Relaxed structures from a DFT study of the etch step *OH + *OH → *O + H2O(g) (H2O forming from OH and a neighbouring OH; once the site has reacted with 2 HCl) on bare bixbyite In2O3(111)

They can include metastable forms, forms that only their symmetry keeps from distorting, and reference structures, such as a clean host or a free molecule. Many lattices were held, and may come from another functional. Learned potentials proposed many of the starting structures, and made any amorphous part.

A slab (1 Cl, 1 H, 48 In and 72 O atoms), relaxed in r2SCAN+rVV10 with the first 40 atoms held:
122
Lattice="14.3236 0 0 -7.1618 12.4046 0 0 0 22.5" pbc="T T F"
O -0.072 6.263 6
O 1.769 9.211 6
O -1.705 9.331 6
O 3.417 6.011 6.369
O -3.668 6.436 6.37
O 0.243 12.359 6.369
O 10.505 0.03 6.508
O 8.788 2.981 6.468
O 1.933 3.287 6.508
O 5.347 3.3 6.468
O 7.343 6.12 6.468
O 9.039 9.083 6.508
In -0.003 8.268 6.784
In 6.966 1.944 6.857
In 9.152 5.06 6.857
In 5.36 5.396 6.857
In -1.804 5.543 6.966
In 3.259 8.071 6.965
In -1.463 11.191 6.966
In 10.611 2.016 7.104
In 3.6 2.203 7.105
In 1.517 5.307 7.093
In 7.267 8.181 7.105
In -3.327 8.433 7.094
In 1.802 11.065 7.093
In 0.326 2.225 7.333
In -5.4 11.005 7.333
In 5.066 11.575 7.333
O 1.904 0.682 7.372
O 12.775 1.308 7.37
O 6.798 10.41 7.373
O 5.116 0.781 7.595
O 11.085 4.04 7.595
O 5.277 7.579 7.595
O -0.346 4.232 7.854
O 3.665 9.989 7.854
O -3.326 10.585 7.854
O 1.596 7.308 8.069
O -1.633 7.364 8.07
O 0.03 10.133 8.069
O 7.213 2.2 8.961
O 5.435 5.032 8.953
O 8.802 5.145 8.964
O 10.522 1.816 9.248
O 3.472 2.388 9.232
O 7.475 8.204 9.24
O -3.914 8.295 9.348
O 1.936 4.858 9.367
O 1.983 11.639 9.4
O 0.303 1.976 9.477
O -5.607 11.143 9.484
O 5.29 11.666 9.488
In 5.598 7.102 9.749
In 2.06 0.828 9.814
In 5.347 1.288 9.762
In 12.581 1.348 9.841
In 10.537 4.013 9.794
In 6.872 10.208 9.882
In 0.002 4.127 9.982
In 7.151 4.131 9.987
In -3.585 10.326 9.989
In 3.58 10.336 9.986
In 1.737 6.911 10.122
In -2.053 7.435 10.139
In 0.286 10.452 10.134
In 8.706 1.153 10.192
In 3.788 4.276 10.204
In 8.971 6.969 10.184
O -0.294 6.258 10.465
O 1.891 9.008 10.519
O -1.579 9.555 10.51
O -1.93 3.368 10.62
O 5.174 9.012 10.593
O -3.25 12.379 10.585
O 6.827 0.069 10.728
O 3.793 6.46 10.732
O 10.846 5.886 10.777
O 5.505 3.105 11.011
O 8.862 3.213 11.006
O 7.042 6.042 10.994
O 1.652 0.937 11.866
O 12.717 0.898 11.921
O 7.09 10.523 11.976
O 0.337 4.027 12.116
O -3.868 10.119 12.104
O 9.085 7.505 12.234
O 3.584 10.684 12.17
O 9.012 0.694 12.353
O 3.225 4.22 12.364
O -1.855 7.587 12.458
In -0.343 6.037 12.615
O 1.541 6.955 12.604
O 0.356 10.268 12.628
In 2.07 9.098 12.659
In -1.821 9.649 12.685
In 5.379 9.474 12.799
In 7.03 0.088 12.865
In 10.993 0.239 12.931
In -1.543 2.997 12.888
In 3.685 6.24 12.867
In -3.832 12.242 12.872
In 1.798 2.738 13.017
In 10.696 6.254 12.997
In 0.071 0.024 13.076
In 8.943 2.926 13.116
In 5.163 3.211 13.119
In 7.346 6.327 13.097
In 8.71 9.419 13.191
O 6.976 2.153 13.516
O -1.965 5.012 13.458
O 8.963 5 13.51
O 5.509 5.293 13.517
O 3.795 8.235 13.489
O -1.89 11.591 13.481
O 3.654 1.837 13.625
O 10.887 2.244 13.617
O 6.899 8.303 13.687
O 0.042 1.988 13.958
O -5.481 11.39 13.986
O 5.371 11.486 14.099
Cl -3.868 8.165 14.849
H 5.429 11.468 15.062

A slab (2 Cl, 2 H, 48 In and 72 O atoms), relaxed in r2SCAN+rVV10 with the first 40 atoms held:
124
Lattice="14.3236 0 0 -7.1618 12.4046 0 0 0 22.5" pbc="T T F"
O -0.072 6.263 6
O 1.769 9.211 6
O -1.705 9.331 6
O 3.417 6.011 6.369
O -3.668 6.436 6.37
O 0.243 12.359 6.369
O 10.505 0.03 6.508
O 8.788 2.981 6.468
O 1.933 3.287 6.508
O 5.347 3.3 6.468
O 7.343 6.12 6.468
O 9.039 9.083 6.508
In -0.003 8.268 6.784
In 6.966 1.944 6.857
In 9.152 5.06 6.857
In 5.36 5.396 6.857
In -1.804 5.543 6.966
In 3.259 8.071 6.965
In -1.463 11.191 6.966
In 10.611 2.016 7.104
In 3.6 2.203 7.105
In 1.517 5.307 7.093
In 7.267 8.181 7.105
In -3.327 8.433 7.094
In 1.802 11.065 7.093
In 0.326 2.225 7.333
In -5.4 11.005 7.333
In 5.066 11.575 7.333
O 1.904 0.682 7.372
O 12.775 1.308 7.37
O 6.798 10.41 7.373
O 5.116 0.781 7.595
O 11.085 4.04 7.595
O 5.277 7.579 7.595
O -0.346 4.232 7.854
O 3.665 9.989 7.854
O -3.326 10.585 7.854
O 1.596 7.308 8.069
O -1.633 7.364 8.07
O 0.03 10.133 8.069
O 7.232 2.21 8.943
O 8.804 5.169 8.95
O 5.458 5.051 8.959
O 10.521 1.82 9.229
O 3.481 2.374 9.236
O 7.485 8.211 9.246
O 1.98 11.654 9.344
O 1.926 4.871 9.357
O -3.921 8.3 9.388
O 0.288 1.96 9.497
O -5.599 11.153 9.497
O 5.298 11.679 9.48
In 5.383 1.288 9.765
In 10.533 3.992 9.761
In 5.574 7.108 9.777
In 6.859 10.222 9.817
In 2.052 0.855 9.851
In 12.549 1.349 9.873
In 0.004 4.13 9.996
In 7.164 4.143 9.98
In -3.584 10.333 9.979
In 3.575 10.364 9.982
In 1.749 6.928 10.147
In -2.035 7.426 10.13
In 0.299 10.462 10.135
In 8.698 1.159 10.152
In 3.795 4.284 10.185
In 8.97 6.964 10.185
O -0.324 6.255 10.514
O 1.926 9.035 10.486
O -1.612 9.53 10.495
O -1.944 3.371 10.623
O 5.21 9.04 10.587
O -3.242 12.376 10.574
O 10.854 5.88 10.726
O 6.822 0.056 10.755
O 3.802 6.45 10.779
O 5.559 3.092 10.985
O 8.875 3.282 10.987
O 7.1 6.085 11.002
O 7.119 10.582 11.945
O 1.696 0.903 11.951
O 12.607 0.878 11.954
O 0.319 3.983 12.114
O 3.613 10.687 12.139
O 9.068 0.771 12.194
O 3.281 4.116 12.237
O -3.901 10.19 12.168
O 9.209 7.476 12.343
O 1.514 7.025 12.471
O 0.35 10.23 12.47
O -1.919 7.584 12.624
In -1.755 9.656 12.637
In -0.282 6.006 12.689
In 2.108 9.136 12.664
In 5.335 9.466 12.781
In -3.678 12.348 12.775
In -1.558 2.958 12.893
In 10.735 6.059 12.862
In 8.616 9.417 12.923
In 7.21 0.022 12.966
In -0.007 0.091 12.991
In 3.542 6.129 12.991
In 10.88 0.189 13.121
In 8.948 2.888 13.086
In 5.192 3.189 13.092
In 7.319 6.276 13.11
In 1.815 2.846 13.194
O 7 2.128 13.501
O -1.932 4.978 13.483
O 8.976 4.988 13.518
O 5.508 5.268 13.503
O 3.8 8.188 13.465
O -1.832 11.572 13.469
O 6.934 8.316 13.614
O 3.683 1.83 13.69
O 10.881 2.268 13.655
O 0.03 1.943 13.982
O -5.505 11.336 14.081
O 5.456 11.417 14.082
Cl 1.997 4.963 14.849
Cl 1.956 11.685 14.846
H 5.448 11.349 15.045
H -5.483 11.414 15.042

A slab (2 Cl, 2 H, 48 In and 72 O atoms), relaxed in r2SCAN+rVV10 with the first 40 atoms held:
124
Lattice="14.3236 0 0 -7.1618 12.4046 0 0 0 22.5" pbc="T T F"
O -0.072 6.263 6
O 1.769 9.211 6
O -1.705 9.331 6
O 3.417 6.011 6.369
O -3.668 6.436 6.37
O 0.243 12.359 6.369
O 10.505 0.03 6.508
O 8.788 2.981 6.468
O 1.933 3.287 6.508
O 5.347 3.3 6.468
O 7.343 6.12 6.468
O 9.039 9.083 6.508
In -0.003 8.268 6.784
In 6.966 1.944 6.857
In 9.152 5.06 6.857
In 5.36 5.396 6.857
In -1.804 5.543 6.966
In 3.259 8.071 6.965
In -1.463 11.191 6.966
In 10.611 2.016 7.104
In 3.6 2.203 7.105
In 1.517 5.307 7.093
In 7.267 8.181 7.105
In -3.327 8.433 7.094
In 1.802 11.065 7.093
In 0.326 2.225 7.333
In -5.4 11.005 7.333
In 5.066 11.575 7.333
O 1.904 0.682 7.372
O 12.775 1.308 7.37
O 6.798 10.41 7.373
O 5.116 0.781 7.595
O 11.085 4.04 7.595
O 5.277 7.579 7.595
O -0.346 4.232 7.854
O 3.665 9.989 7.854
O -3.326 10.585 7.854
O 1.596 7.308 8.069
O -1.633 7.364 8.07
O 0.03 10.133 8.069
O 8.794 5.155 8.946
O 7.211 2.211 8.953
O 5.431 5.036 8.952
O 10.522 1.823 9.236
O 3.471 2.382 9.239
O 7.481 8.209 9.237
O -3.923 8.293 9.345
O 1.93 4.862 9.38
O 1.979 11.637 9.366
O 0.288 1.966 9.498
O -5.606 11.146 9.486
O 5.311 11.666 9.491
In 5.594 7.109 9.749
In 2.05 0.833 9.8
In 5.374 1.283 9.768
In 10.534 4.007 9.784
In 12.549 1.339 9.881
In 6.881 10.209 9.879
In -0.006 4.131 9.988
In 7.146 4.138 9.981
In -3.598 10.316 9.977
In 3.581 10.351 9.992
In 1.742 6.93 10.13
In -2.052 7.433 10.134
In 0.283 10.455 10.147
In 8.698 1.157 10.16
In 3.785 4.278 10.205
In 8.97 6.951 10.152
O -0.291 6.265 10.481
O 1.922 9.01 10.526
O -1.623 9.552 10.494
O -1.933 3.364 10.633
O 5.213 9.026 10.605
O -3.252 12.381 10.554
O 3.798 6.459 10.737
O 6.824 0.066 10.76
O 10.862 5.878 10.753
O 5.497 3.11 11.006
O 8.858 3.271 10.983
O 7.04 6.051 10.986
O 1.669 0.872 11.894
O 12.61 0.88 11.967
O 7.177 10.54 12.009
O 0.325 4.012 12.127
O -3.914 10.198 12.131
O 3.624 10.686 12.145
O 9.061 0.779 12.211
O 9.116 7.471 12.198
O 3.226 4.21 12.372
O -1.882 7.59 12.474
O 0.327 10.218 12.481
In -0.331 6.046 12.628
O 1.544 6.973 12.625
In 2.097 9.154 12.698
In -1.813 9.654 12.668
In 5.382 9.485 12.799
In -3.694 12.31 12.752
In -1.583 2.986 12.897
In 3.675 6.241 12.871
In 7.204 0.019 12.965
In -0.015 0.06 13.003
In 1.795 2.736 13.009
In 10.704 6.216 12.963
In 10.875 0.19 13.124
In 8.953 2.917 13.087
In 5.199 3.198 13.116
In 7.343 6.299 13.084
In 8.719 9.344 13.123
O 6.997 2.139 13.5
O -1.952 5.017 13.466
O 8.972 5.004 13.505
O 5.508 5.286 13.512
O 3.816 8.23 13.487
O -1.838 11.592 13.463
O 3.657 1.835 13.626
O 10.878 2.268 13.667
O 6.918 8.295 13.654
O 0.049 1.962 13.952
O -5.468 11.421 14.08
O 5.449 11.433 14.103
Cl -3.946 8.282 14.846
Cl 1.963 11.633 14.84
H -5.369 11.499 15.037
H 5.441 11.358 15.065

A slab (2 Cl, 2 H, 48 In and 72 O atoms), relaxed in r2SCAN+rVV10 with the first 40 atoms held:
124
Lattice="14.3236 0 0 -7.1618 12.4046 0 0 0 22.5" pbc="T T F"
O -0.072 6.263 6
O 1.769 9.211 6
O -1.705 9.331 6
O 3.417 6.011 6.369
O -3.668 6.436 6.37
O 0.243 12.359 6.369
O 10.505 0.03 6.508
O 8.788 2.981 6.468
O 1.933 3.287 6.508
O 5.347 3.3 6.468
O 7.343 6.12 6.468
O 9.039 9.083 6.508
In -0.003 8.268 6.784
In 6.966 1.944 6.857
In 9.152 5.06 6.857
In 5.36 5.396 6.857
In -1.804 5.543 6.966
In 3.259 8.071 6.965
In -1.463 11.191 6.966
In 10.611 2.016 7.104
In 3.6 2.203 7.105
In 1.517 5.307 7.093
In 7.267 8.181 7.105
In -3.327 8.433 7.094
In 1.802 11.065 7.093
In 0.326 2.225 7.333
In -5.4 11.005 7.333
In 5.066 11.575 7.333
O 1.904 0.682 7.372
O 12.775 1.308 7.37
O 6.798 10.41 7.373
O 5.116 0.781 7.595
O 11.085 4.04 7.595
O 5.277 7.579 7.595
O -0.346 4.232 7.854
O 3.665 9.989 7.854
O -3.326 10.585 7.854
O 1.596 7.308 8.069
O -1.633 7.364 8.07
O 0.03 10.133 8.069
O 8.794 5.15 8.944
O 7.234 2.205 8.953
O 5.436 5.035 8.954
O 10.509 1.829 9.224
O 3.473 2.376 9.244
O 7.483 8.203 9.234
O 1.932 4.863 9.376
O -3.93 8.3 9.359
O 1.972 11.637 9.362
O 0.299 1.965 9.506
O -5.598 11.15 9.481
O 5.32 11.668 9.487
In 5.409 1.292 9.748
In 2.049 0.831 9.795
In 12.533 1.359 9.83
In 10.529 4.008 9.778
In 5.593 7.119 9.761
In 6.881 10.2 9.877
In -0.006 4.141 9.983
In 7.153 4.131 9.981
In -3.622 10.311 9.99
In 3.578 10.355 10.001
In 1.745 6.93 10.131
In 8.966 6.942 10.149
In -2.052 7.44 10.137
In 8.721 1.145 10.195
In 3.788 4.278 10.206
In 0.274 10.455 10.155
O -0.294 6.275 10.478
O 1.907 9.004 10.512
O -1.66 9.571 10.524
O -3.224 12.38 10.503
O -1.931 3.392 10.598
O 5.218 9.04 10.625
O 10.863 5.882 10.74
O 3.802 6.453 10.737
O 6.837 0.072 10.785
O 5.502 3.102 11.003
O 8.867 3.266 10.994
O 7.048 6.043 10.982
O 1.706 0.801 11.937
O 12.551 0.948 11.894
O 7.276 10.524 11.972
O 0.325 4.01 12.116
O 3.56 10.68 12.134
O 9.128 0.767 12.242
O 9.144 7.456 12.195
O -3.961 10.299 12.235
O 3.228 4.201 12.371
O -1.894 7.591 12.482
O 0.315 10.191 12.477
In -0.328 6.045 12.623
O 1.544 6.959 12.612
In -3.533 12.397 12.637
In 2.095 9.14 12.692
In -1.822 9.653 12.705
In 14.199 0.075 12.874
In -1.597 2.988 12.877
In 3.682 6.24 12.873
In 10.71 6.193 12.945
In 5.364 9.55 12.858
In 1.794 2.726 12.998
In 0.115 12.402 12.998
In 8.993 2.888 13.102
In 5.234 3.201 13.119
In 7.342 6.266 13.078
In 8.681 9.29 13.113
In 10.95 0.133 13.224
O 7.022 2.133 13.499
O -1.946 5.016 13.461
O 8.985 4.991 13.503
O 5.51 5.27 13.52
O 3.81 8.222 13.483
O -1.791 11.604 13.476
O 3.679 1.842 13.617
O 6.886 8.246 13.6
O 10.907 2.252 13.714
O 0.053 1.939 13.894
O 5.537 11.401 14.002
O 7.961 10.94 14.696
Cl -3.936 8.392 14.844
H 6.934 10.996 14.751
Cl 1.899 11.623 14.862
H -5.992 11.005 15.586

A slab (2 Cl, 48 In and 71 O atoms), relaxed in r2SCAN+rVV10 with the first 40 atoms held:
121
Lattice="14.3236 0 0 -7.1618 12.4046 0 0 0 22.5" pbc="T T F"
O -0.072 6.263 6
O 1.769 9.211 6
O -1.705 9.331 6
O 3.417 6.011 6.369
O -3.668 6.436 6.37
O 0.243 12.359 6.369
O 10.505 0.03 6.508
O 8.788 2.981 6.468
O 1.933 3.287 6.508
O 5.347 3.3 6.468
O 7.343 6.12 6.468
O 9.039 9.083 6.508
In -0.003 8.268 6.784
In 6.966 1.944 6.857
In 9.152 5.06 6.857
In 5.36 5.396 6.857
In -1.804 5.543 6.966
In 3.259 8.071 6.965
In -1.463 11.191 6.966
In 10.611 2.016 7.104
In 3.6 2.203 7.105
In 1.517 5.307 7.093
In 7.267 8.181 7.105
In -3.327 8.433 7.094
In 1.802 11.065 7.093
In 0.326 2.225 7.333
In -5.4 11.005 7.333
In 5.066 11.575 7.333
O 1.904 0.682 7.372
O 12.775 1.308 7.37
O 6.798 10.41 7.373
O 5.116 0.781 7.595
O 11.085 4.04 7.595
O 5.277 7.579 7.595
O -0.346 4.232 7.854
O 3.665 9.989 7.854
O -3.326 10.585 7.854
O 1.596 7.308 8.069
O -1.633 7.364 8.07
O 0.03 10.133 8.069
O 7.208 2.215 8.954
O 5.448 5.048 8.959
O 8.805 5.177 8.953
O 10.528 1.816 9.24
O 3.476 2.385 9.237
O 7.485 8.213 9.245
O 1.925 4.866 9.385
O -3.925 8.291 9.361
O 1.981 11.641 9.358
O 0.278 1.965 9.491
O -5.607 11.141 9.488
O 5.285 11.676 9.486
In 5.599 7.108 9.747
In 2.053 0.835 9.815
In 5.362 1.276 9.786
In 10.532 3.989 9.765
In 6.853 10.221 9.833
In 12.557 1.328 9.931
In -0.009 4.124 9.994
In 7.158 4.149 9.979
In -3.58 10.33 9.975
In 3.573 10.358 9.992
In 8.691 1.16 10.149
In 1.741 6.927 10.134
In -2.049 7.437 10.12
In 0.3 10.459 10.139
In 3.787 4.277 10.205
In 8.973 6.98 10.202
O -0.309 6.276 10.497
O 1.933 9.006 10.522
O -1.591 9.519 10.465
O 5.181 9.016 10.569
O -3.261 12.372 10.585
O 12.382 3.36 10.652
O 10.861 5.878 10.729
O 3.805 6.452 10.735
O 6.824 0.061 10.754
O 5.508 3.124 11
O 8.863 3.287 10.982
O 7.093 6.085 11.003
O 1.663 0.948 11.871
O 7.05 10.568 11.94
O 12.647 0.85 12.032
O 0.333 4.032 12.122
O -3.85 10.094 12.1
O 9.055 0.784 12.189
O 3.625 10.693 12.171
O 3.237 4.221 12.37
O 9.203 7.501 12.361
O 0.343 10.219 12.45
In -0.328 6.046 12.644
O 1.54 6.975 12.616
O -1.915 7.584 12.598
In -1.768 9.666 12.612
In 2.095 9.146 12.696
In 5.357 9.447 12.757
In -1.552 2.952 12.921
In 10.727 6.076 12.868
In 3.681 6.232 12.87
In -3.778 12.255 12.861
In 7.186 0.029 12.976
In 1.815 2.756 13.02
In 8.628 9.492 13.005
In 0.091 0.062 13.087
In 10.848 0.212 13.134
In 8.94 2.901 13.083
In 5.196 3.19 13.114
In 7.357 6.303 13.11
O 6.995 2.148 13.498
O -1.935 4.984 13.485
O 8.982 4.99 13.521
O 5.527 5.285 13.504
O 3.807 8.213 13.479
O -1.845 11.578 13.451
O 3.669 1.839 13.62
O 6.929 8.302 13.599
O 10.868 2.287 13.651
O -5.445 11.369 13.937
O 0.077 2.008 13.973
Cl 5.427 11.375 14.692
Cl 1.811 11.713 14.825

A slab (2 Cl, 48 In and 71 O atoms), relaxed in r2SCAN+rVV10 with the first 40 atoms held:
121
Lattice="14.3236 0 0 -7.1618 12.4046 0 0 0 22.5" pbc="T T F"
O -0.072 6.263 6
O 1.769 9.211 6
O -1.705 9.331 6
O 3.417 6.011 6.369
O -3.668 6.436 6.37
O 0.243 12.359 6.369
O 10.505 0.03 6.508
O 8.788 2.981 6.468
O 1.933 3.287 6.508
O 5.347 3.3 6.468
O 7.343 6.12 6.468
O 9.039 9.083 6.508
In -0.003 8.268 6.784
In 6.966 1.944 6.857
In 9.152 5.06 6.857
In 5.36 5.396 6.857
In -1.804 5.543 6.966
In 3.259 8.071 6.965
In -1.463 11.191 6.966
In 10.611 2.016 7.104
In 3.6 2.203 7.105
In 1.517 5.307 7.093
In 7.267 8.181 7.105
In -3.327 8.433 7.094
In 1.802 11.065 7.093
In 0.326 2.225 7.333
In -5.4 11.005 7.333
In 5.066 11.575 7.333
O 1.904 0.682 7.372
O 12.775 1.308 7.37
O 6.798 10.41 7.373
O 5.116 0.781 7.595
O 11.085 4.04 7.595
O 5.277 7.579 7.595
O -0.346 4.232 7.854
O 3.665 9.989 7.854
O -3.326 10.585 7.854
O 1.596 7.308 8.069
O -1.633 7.364 8.07
O 0.03 10.133 8.069
O 8.797 5.165 8.947
O 7.221 2.209 8.957
O 5.447 5.054 8.964
O 10.513 1.823 9.227
O 7.49 8.213 9.244
O 3.468 2.372 9.252
O 1.976 11.641 9.346
O 1.928 4.869 9.382
O -3.93 8.297 9.376
O 0.301 1.973 9.502
O -5.598 11.144 9.483
O 5.3 11.679 9.479
In 2.037 0.827 9.847
In 5.384 1.285 9.771
In 10.522 3.989 9.757
In 5.595 7.132 9.768
In 12.547 1.358 9.862
In 6.857 10.223 9.853
In -0.007 4.14 9.988
In 7.155 4.141 9.98
In -3.598 10.326 9.977
In 3.577 10.347 9.993
In 1.745 6.927 10.13
In -2.049 7.439 10.123
In 0.299 10.457 10.14
In 8.709 1.145 10.18
In 3.787 4.278 10.21
In 8.967 6.957 10.177
O -0.307 6.288 10.504
O 1.91 8.992 10.499
O -1.625 9.538 10.482
O -1.939 3.408 10.597
O 5.216 9.044 10.624
O -3.245 12.378 10.569
O 10.859 5.879 10.716
O 3.805 6.453 10.739
O 6.831 0.065 10.772
O 5.506 3.119 11.001
O 8.864 3.28 10.99
O 7.092 6.075 11.001
O 12.604 0.962 11.919
O 7.203 10.581 11.943
O 1.657 0.796 11.968
O 0.336 4.018 12.113
O 3.52 10.683 12.107
O 9.108 0.773 12.224
O -3.901 10.186 12.169
O 9.223 7.457 12.324
O 3.23 4.213 12.378
O 0.332 10.198 12.441
In -0.316 6.047 12.645
O 1.547 6.969 12.624
O -1.932 7.588 12.596
In -1.761 9.662 12.629
In 2.103 9.142 12.683
In -3.642 12.327 12.76
In -1.575 2.966 12.884
In 10.729 6.042 12.856
In 3.688 6.247 12.875
In 8.619 9.371 12.934
In 5.342 9.606 12.893
In 7.251 0.005 12.993
In 1.795 2.72 13.011
In 14.188 0.063 13.076
In 8.97 2.869 13.094
In 5.214 3.198 13.114
In 7.343 6.28 13.107
In 10.932 0.152 13.193
O 7.005 2.135 13.495
O -1.921 4.99 13.481
O 8.98 4.977 13.515
O 5.52 5.277 13.517
O 3.822 8.228 13.482
O -1.808 11.579 13.458
O 3.677 1.845 13.61
O 6.917 8.287 13.575
O 10.89 2.276 13.685
O 0.054 1.994 13.953
O 5.418 11.444 13.988
Cl -5.384 11.243 14.673
Cl 1.823 11.643 14.843

A slab (2 Cl, 48 In and 71 O atoms), relaxed in r2SCAN+rVV10 with the first 40 atoms held:
121
Lattice="14.3236 0 0 -7.1618 12.4046 0 0 0 22.5" pbc="T T F"
O -0.072 6.263 6
O 1.769 9.211 6
O -1.705 9.331 6
O 3.417 6.011 6.369
O -3.668 6.436 6.37
O 0.243 12.359 6.369
O 10.505 0.03 6.508
O 8.788 2.981 6.468
O 1.933 3.287 6.508
O 5.347 3.3 6.468
O 7.343 6.12 6.468
O 9.039 9.083 6.508
In -0.003 8.268 6.784
In 6.966 1.944 6.857
In 9.152 5.06 6.857
In 5.36 5.396 6.857
In -1.804 5.543 6.966
In 3.259 8.071 6.965
In -1.463 11.191 6.966
In 10.611 2.016 7.104
In 3.6 2.203 7.105
In 1.517 5.307 7.093
In 7.267 8.181 7.105
In -3.327 8.433 7.094
In 1.802 11.065 7.093
In 0.326 2.225 7.333
In -5.4 11.005 7.333
In 5.066 11.575 7.333
O 1.904 0.682 7.372
O 12.775 1.308 7.37
O 6.798 10.41 7.373
O 5.116 0.781 7.595
O 11.085 4.04 7.595
O 5.277 7.579 7.595
O -0.346 4.232 7.854
O 3.665 9.989 7.854
O -3.326 10.585 7.854
O 1.596 7.308 8.069
O -1.633 7.364 8.07
O 0.03 10.133 8.069
O 8.791 5.148 8.941
O 7.233 2.209 8.952
O 5.44 5.047 8.958
O 10.509 1.82 9.222
O 3.468 2.386 9.243
O 7.488 8.211 9.241
O 1.928 4.87 9.381
O -3.93 8.294 9.359
O 1.973 11.63 9.359
O 0.301 1.971 9.504
O -5.605 11.151 9.482
O 5.324 11.666 9.491
In 5.406 1.3 9.745
In 2.04 0.834 9.808
In 12.54 1.358 9.828
In 10.524 3.989 9.762
In 5.596 7.132 9.769
In 6.887 10.211 9.902
In -0.009 4.145 9.985
In 7.152 4.135 9.982
In -3.607 10.316 9.974
In 3.583 10.348 10.005
In 1.744 6.931 10.131
In 8.968 6.938 10.142
In -2.048 7.445 10.134
In 8.713 1.136 10.186
In 3.788 4.284 10.207
In 0.275 10.446 10.159
O -0.299 6.282 10.494
O 1.907 8.997 10.51
O -1.653 9.552 10.529
O -3.231 12.396 10.489
O -1.933 3.396 10.59
O 10.873 5.867 10.705
O 3.806 6.462 10.738
O 5.243 9.053 10.654
O 6.83 0.066 10.775
O 5.503 3.11 11.001
O 8.865 3.266 10.989
O 7.065 6.054 10.987
O 12.565 0.961 11.886
O 1.681 0.779 11.961
O 7.308 10.54 12.038
O 0.327 4.006 12.115
O -3.952 10.298 12.147
O 3.533 10.671 12.125
O 9.112 0.763 12.229
O 9.195 7.411 12.221
O 3.227 4.208 12.371
O -1.933 7.572 12.529
O 0.298 10.172 12.478
In -0.322 6.046 12.636
O 1.546 6.96 12.622
In -3.539 12.394 12.623
In 2.091 9.14 12.695
In -1.847 9.643 12.721
In -1.592 2.972 12.87
In 10.725 6.081 12.869
In 3.685 6.246 12.877
In 5.365 9.575 12.918
In 14.153 0.072 12.951
In 1.794 2.72 12.997
In 8.719 9.257 13.042
In 0.104 12.39 12.995
In 8.976 2.867 13.097
In 5.228 3.201 13.117
In 7.345 6.257 13.089
In 10.927 0.137 13.208
O 7.01 2.127 13.492
O -1.928 4.991 13.469
O 8.986 4.971 13.505
O 5.514 5.271 13.518
O 3.814 8.224 13.49
O -1.804 11.605 13.454
O 3.678 1.843 13.6
O 6.919 8.252 13.582
O 10.896 2.26 13.689
O 0.056 1.947 13.916
O 5.461 11.443 13.972
Cl -4.025 8.999 14.923
Cl 1.852 11.641 14.855
